α-Al2O3 [No. 167], hafnium-vacancy pair (Hf_Al–V_Al), charge -1, spin 1/2, about C1 symmetry, nucleus: O with 3 Al at 1.76 to 1.84 Å, 2.7 Å from the atom with the most spin | DFT-HSE06 | isotropic ¹⁷O hyperfine coupling a -4.02 MHz | axial ¹⁷O hyperfine coupling b (A∥ = a + 2b) -4.17 MHz | quadrupole coupling eQVzz/h of ¹⁷O 3.87 MHz | field-gradient asymmetry η 0.14 | net spin on the atom (in its Voronoi cell) 0.021 electrons | net s spin on the atom (in its PAW sphere) 0.001 electrons
Nb4N3 [I4/mmm], Os migration by the interstitial mechanism | DFT-r2SCAN | Bader charge of Os (in the lowest state) -1.33 e | magnetic moment of Os (in the lowest state) 0 μB | relaxation volume (in the lowest state) 18.1 Å³ | shortest Os-Nb distance (in the lowest state) 2.32 Å
Ge(100)-(2×1), with one H on each dimer atom, O atom (in HO3; bonded to H and O) of reacted O3 (turned into HO3 (with H from the slab, on Ge)), coverage 0.78 per nm² | HSE06 ΔSCF on r2SCAN+rVV10 geometries (remark: other products may be lower; less sure, as electrons probably drifted into a level that the hole pulls down) | core-level O 1s binding energy (from the vacuum level of the adsorbate-free surface, calibrated to one measured line) 537.76 eV
(0001) face of hexagonal-phase La2O3 after hydroxylation, with OH at an areal density of 10.0 nm⁻², surface O atom (bonded to H and 2 La; 0.2 Å above the adsorbate-free surface's top heavy atom) beside reacted XeF2 (split into Xe (with no bond to the surface) and 2 × F (on La)), coverage 0.83 × 10¹⁴ cm⁻² | HSE06 ΔSCF on r2SCAN+rVV10 geometries (remark: its lab check passed, but had no case like this; one of several forms of this termination; the surface is metastable, as it has a lower form; the substrate's O line converged slowly; other products may be lower; a little less sure, as it converged slowly) | core-level O 1s binding-energy shift (relative to the substrate's own line) 2.04 eV
clean (110) surface of molybdenum, C atom (bonded to 3 H and C) of intact adsorbed HNEtMe, coverage 0.89 × 10¹⁴ cm⁻² | RPBE ΔSCF on r2SCAN+rVV10 geometries (remark: its lab check passed, but had no case like this) | core-level C 1s binding energy (from the Fermi level, calibrated to one measured line) 285.00 eV
glassy MgAl2O4, one Kr atom, at one cell's bottleneck, in a ring of 4 Al, 2 Mg and 6 O atoms, centred 1.55 Å from the nearest atom of the undisturbed glass, closest contact Kr to Al 2.59 Å | r2SCAN on r2SCAN+rVV10 geometries (remark: not checked against measurements; a learned potential made the glass; bonds of the glass change; a lower path may be missing) | barrier to permeation (highest point of the easiest path through the glass, relative to the free gas) 5.58 eV | barrier to diffusion (highest point of the easiest path through the glass, relative to the lowest site) 4.23 eV
bare Ir(111), band of the symmetric N-C stretch of CH3 bonded to N (4 modes per cell) at the reacting site after the step Hf(NMe2)4 → Hf(NMe2)3* + NMe2*, 1.0 nm² cell | r2SCAN+rVV10 (remark: the product may have lower forms) | mean length of the stretching bonds 1.463 Å | Cartesian force constant between the bond's two atoms (along the bond) 18.3 eV/Å²
GaAs [No. 216], Au_Ga at the As core of the 30° Shockley partial dislocation, Burgers vector 1/6⟨112⟩, line along ⟨110⟩, glide plane (111), core structure: glide set, with its core atoms paired along the line, one defect per 16.0 Å of line | dielectric-dependent r2SCAN hybrid on r2SCAN geometries (remark: the same calculation in r2SCAN missed its lab check in Si; includes the potential of a charged line, which depends on the cell) | binding energy to the dislocation (positive if they attract, charge -1) 1.12 eV
bare AlN(10-10), ordered monolayer of the thiol C11H25NS (R-SH → RS* + H*, R = 11-aminoundecyl, H* on a surface anion) | r2SCAN+rVV10 on rev-vdW-DF2 geometries (remark: not checked against measurements; a small difference, which magnifies errors) | reaction energy per added molecule (on going from 2.59 to 3.24 per nm², negative if favourable) -4.0 eV | reaction energy per added molecule (on going from 3.24 to 4.32 per nm², negative if favourable) -4.2 eV
hydroxylated monoclinic HfO2(-111), with 2.3 terminal OH, 2.3 bridging OH and 2.3 H2O per nm², C atom (in C5H5Mg; bonded to H, 2 C and Mg; one of 5 alike) of the adsorbed product of the step O-H* + MgCp2 → O-Mg(C5H5)* + CpH, coverage 0.76 per nm² | PBEsol ΔSCF on r2SCAN+rVV10 geometries (remark: not checked against measurements; the product may have lower forms) | core-level C 1s binding-energy shift (relative to C bonded to H, 2 C and Mg in gaseous MgCp2) -1.15 eV
(0001) face of bare titanium, ordered monolayer of the thiol C4H10S (R-SH → RS* + ½ H2, R = butyl), 4.49 molecules/nm², 1 per cell | optB88-vdW on rev-vdW-DF2 geometries (remark: not checked against measurements; r2SCAN+rVV10's magnetism here may be an artefact; without spin, though the layer may be magnetic) | reaction energy per molecule (from the uncoated surface and the gas, negative if favourable) -3.10 eV
second transition state in the aqueous oxidation of the Si-Si bond of SiH(OSiH3)(SiH3)-SiH3 (a cluster model of silicon's native oxide) by H2SO5, 3 further explicit waters, etchant at 1 mol/L, its parts already together, multistep oxidation; at this point: Si-O forms, Si-Si breaks, O-O breaks and H transfer | ωB97M-V/SMD//B3LYP-D4 | Si-Si Wiberg bond order (bond to the leaving group) 0.79 | intrinsic atomic orbital charge on the central Si 0.78 e | intrinsic atomic orbital charge on the leaving Si 0.39 e
aqueous reaction of H2SO5 with GeH(OH)2-GeH3 (a model cluster for germanium) that oxidizes the Ge–Ge bond, 3 additional explicit water molecules, 1 M preassociated etchant, stepwise oxidation | ωB97M-V/C-PCM//B3LYP-D4 (remark: this method missed its lab check; probably too high, as this functional overestimates saddles with a long O-O bond) | Gibbs energy of the third transition state relative to the separated reactants (2 Ge-O bonds form, Ge-Ge breaks and O-O breaks, 25 °C) 110.4 kJ/mol
RhSi [No. 62], cobalt hopping between interstitial positions, cell setting with b < a < c | optB86b-vdW on r2SCAN geometries (remark: not checked against measurements) | migration barrier (along [010]) 1.84 eV | migration barrier (within the (100) plane) 2.63 eV | migration barrier (in all three dimensions) 2.63 eV | solution energy at the highest saddle (against bulk Co) 3.34 eV
(001)-oriented polar orthorhombic Hf0.5Zr0.5O2 (space group Pca2_1) between short-circuited tantalum-terminated TaN(111) electrodes, 8 cation planes thick, ordered alloy, rock-salt TaN strained to fit the film, abrupt single-domain model, polarization counted from cubic fluorite, with 1 O added for each outermost cation at its top interface, polarized away from the top interface | RPBE on r2SCAN+rVV10 geometries (remark: not checked against measurements; an electrode reconstructed in the reference capacitor) | shift of the top interface's electron barrier from the stoichiometric interface's -0.14 eV
Co2Si [No. 62], random distribution of silicon vacancies, 3.1 defects per 100 total sites or 9% of Si sites, initial moments parallel, no phonons, isotropic average, spin-up and spin-down conductivities summed | PBEsol + Kubo-Greenwood (remark: may be somewhat high, as the method gives the perfect crystal a resistivity too; spin mixing could raise it; unreliable and perhaps mostly an artifact, as the method gives even the perfect crystal a sizable resistivity; the host has few or slow carriers, so it may be off severalfold; any ferromagnetism of this host is weak, and may not be real) | residual resistivity 90.0 μΩ cm | residual resistivity per defect concentration 29 μΩ cm per % of sites
HfZrO4 [No. 7], lanthanum at the zirconium position (La_Zr), spin-polarized, total moment 1 μB at charge state 0 and 0 μB at charge state -1 | HISS (remark: the same atoms are lower as another defect; such values missed their lab check) | emission width at 0 K (electron capture at charge 0) 0.69 eV
interstitial F at the coincidence interface of Al-terminated θ-CuAl2(001) with Ti(0001), one impurity atom per 1.08 nm², near-coincidence match of 3:15 surface cells, in-plane rotation 15°, misfit accommodated by straining the titanium 0.1% and -3.6% | DFT-r2SCAN (remark: this method missed its lab check; an idealized interface, with no sites tried inside the Ti; the partner has distorted; may depend strongly on the coverage; the host has moments that may be an artifact; the interface was relaxed in a higher electronic state; the conductor would break within itself first; the fracture surfaces are metastable) | Rice-Wang change in the work of separation per solute atom (negative if embrittling) (solute on the Ti fracture surface) -2.00 eV | change in the work of separation per area (solute on the Ti fracture surface) -0.30 J/m²
H2 adsorbed on the (0001) surface of Ru precovered with 1.9 Me-amd per nm², 1.59 nm² cell, Me-amd: N,N'-dimethylacetamidinate | RPBE//rev-vdW-DF2 (remark: the same calculation in rev-vdW-DF2 missed its lab check on clean surfaces) | adsorption energy (negative if bound) -0.13 eV
MoSi2 [No. 139], niobium hopping between interstitial positions | optB86b-vdW on r2SCAN geometries (remark: not checked against measurements) | migration barrier (within the (001) plane) 1.59 eV | upper bound on the migration barrier (in all three dimensions) 3.26 eV | energy of the true interstitial above the lowest form, where it takes a host atom's site 0.41 eV | migration barrier as a true interstitial, never resting on a host atom's site 1.18 eV
(101) surface of α-cristobalite SiO2 with a single-silanol density of 4.9 nm⁻², W atom (in Cl3H2NW; bonded to N and 3 Cl, and to 2 O of the surface) of the adsorbed product of the step O-WCl4* + NH3 → O-WCl3(NH2)* + HCl (earlier: WCl5 binds at O-H and loses Cl as HCl), coverage 0.61 × 10¹⁴ cm⁻² | PBEsol ΔSCF on r2SCAN+rVV10 geometries (remark: its lab check passed, but had no case like this; its calibration, in a metal, may not carry over; the product may have lower forms; about the mean of a spin-split line; less sure for a transition metal in a compound) | core-level W 4f7/2 binding energy (from the vacuum level of the adsorbate-free surface, calibrated to one measured line) 40.13 eV
gaseous Al(MeCp)Me2, name: dimethyl(methylcyclopentadienyl)aluminium | binary-encounter-Bethe (BEB) theory on G0W0 levels//ωB97X-D3(BJ) (remark: not checked against measurements) | electron energy at the peak of the ionization cross section 68 eV
adsorbate-free Pt(111), reaction MoOCl4 → MoOCl3* + Cl* (dissociative adsorption), 1.07 nm² supercell | r2SCAN+rVV10 (remark: not checked against measurements; its electronic state is in doubt; the path was followed in a higher electronic state) | reaction energy (from the separated reactants to the product) -2.96 eV
bixbyite In2O3 [Ia-3], N on O's site next to Sn on In's site, charge +1, spin 1/2, on the In site with 6 O at a mean 2.18 Å, about C1 symmetry, nucleus: O with 1 Sn at 2.11 Å and 3 In at 2.21 to 2.29 Å, 2.82 Å from the atom with the most spin | PBEsol on HSE06 geometries | isotropic ¹⁷O hyperfine coupling a -5.12 MHz | axial ¹⁷O hyperfine coupling b (A∥ = a + 2b) -8.76 MHz | quadrupole coupling eQVzz/h of ¹⁷O 2.58 MHz | net spin on the atom (in its Voronoi cell) 0.051 electrons